With DFT-r2SCAN, we obtain for Ga8ZnPt6 (space group #148) a platinum electric field gradient (V_zz) of -3.80 ×10²¹ V/m² and a platinum electric field gradient (EFG) asymmetry parameter of 0.65. Calculations on Zn4Co5 (space group #139) with DFT-r2SCAN yield a zinc electric field gradient (V_zz) of -2.13 ×10²¹ V/m², a zinc electric field gradient (EFG) asymmetry parameter of 0.68, a magnitude of the Zn quadrupole coupling constant of 6.27 MHz and a highest Zn NQR frequency of 1.75 MHz. With DFT-r2SCAN, we obtain for Zr4AgAuC2 (space group Amm2) a gold electric field gradient (V_zz) of 18.2 ×10²¹ V/m², a gold electric field gradient (EFG) asymmetry parameter of 0.40, a magnitude of the Au quadrupole coupling constant of 240 MHz and a highest Au NQR frequency of 123 MHz. Calculations on GaPt2Ca5 (space group #140) with DFT-r2SCAN yield a platinum electric field gradient (V_zz) of -18.7 ×10²¹ V/m² and a platinum electric field gradient (EFG) asymmetry parameter of 0.08. With DFT-r2SCAN, we obtain for OsSb2 (space group Pnnm) an osmium electric field gradient (V_zz) of 35.3 ×10²¹ V/m², an osmium electric field gradient (EFG) asymmetry parameter of 0.61, a magnitude of the Os quadrupole coupling constant of 735 MHz and a highest Os NQR frequency of 389 MHz. Calculations on PtIr4Ca2B4 (space group #69) with DFT-r2SCAN yield a platinum electric field gradient (V_zz) of -22.7 ×10²¹ V/m² and a platinum electric field gradient (EFG) asymmetry parameter of 0.94. Calculations on Mn3As (space group I4/mmm) with DFT-r2SCAN yield an arsenic electric field gradient (V_zz) of 7.29 ×10²¹ V/m², an arsenic electric field gradient (EFG) asymmetry parameter of 0.00, a magnitude of the As quadrupole coupling constant of 54.8 MHz and a highest As NQR frequency of 27.4 MHz. Calculations on Nb2V3Ir (space group P63/mmc) with DFT-r2SCAN yield an iridium electric field gradient (V_zz) of -11.8 ×10²¹ V/m², an iridium electric field gradient (EFG) asymmetry parameter of 0.00, a magnitude of the Ir quadrupole coupling constant of 232 MHz and a highest Ir NQR frequency of 116 MHz. With DFT-r2SCAN, we obtain for SnAu2Cu2 (space group #127) a gold electric field gradient (V_zz) of 12.2 ×10²¹ V/m² and a gold electric field gradient (EFG) asymmetry parameter of 0.27. Calculations on In2IrSr6 (space group #14) with DFT-r2SCAN yield an iridium electric field gradient (V_zz) of 5.40 ×10²¹ V/m², an iridium electric field gradient (EFG) asymmetry parameter of 0.69, a magnitude of the Ir quadrupole coupling constant of 107 MHz, a highest Ir NQR frequency of 57.3 MHz, an indium electric field gradient (V_zz) of 4.70 ×10²¹ V/m² and an indium electric field gradient (EFG) asymmetry parameter of 0.19. Calculations on GaPtLa (space group #187) with DFT-r2SCAN yield a platinum electric field gradient (V_zz) of 43.7 ×10²¹ V/m² and a platinum electric field gradient (EFG) asymmetry parameter of 0.00. With DFT-r2SCAN, we obtain for In4Au2Pd3 (space group #12) a gold electric field gradient (V_zz) of 15.9 ×10²¹ V/m², a gold electric field gradient (EFG) asymmetry parameter of 0.83, a magnitude of the Au quadrupole coupling constant of 210 MHz and a highest Au NQR frequency of 116 MHz.